Within PBEsol on HSE06 geometries, a regular Si-Si bond with added S (charge 0; 1.6 Å into the Si from the interface; nearest its centre are Si at 1.7 Å, Si at 1.7 Å and O at 2.1 Å) in a stack of SiO2 on Si(001) (model 2) (remark: atoms' shifts narrowly missed their lab check; one small model of the interface; the passivant doesn't stay bonded at the defect; the named bond stays whole, and another breaks) is found to have a defect-induced ΔEB(Si 2p) (initial state, averaged over 2 atoms 1.7 Å from the defect center) of -0.01 eV, an initial-state O 1s binding energy shift due to the defect, for a single atom 2.1 Å from the defect centre of -0.09 eV, an initial-state Si 2p binding energy shift due to the defect, for a single atom 2.5 Å from the defect centre of -0.14 eV, an initial-state O 1s binding energy shift due to the defect, for a single atom 2.6 Å from the defect centre of -0.03 eV, an initial-state O 1s binding energy shift due to the defect, for a single atom 2.7 Å from the defect centre of -0.01 eV and an initial-state Si 2p binding energy shift due to the defect, for a single atom 2.7 Å from the defect centre of 0.36 eV.